First-principles data

K5SrCaP3 (I-4m2)
functional: DFT-PBE
remark: doubtful: the cell and its end members may not have kept one structure
energy of mixing from K5Ca2P3 and K5Sr2P3 in the I4/mmm structure: 5.366 meV/atom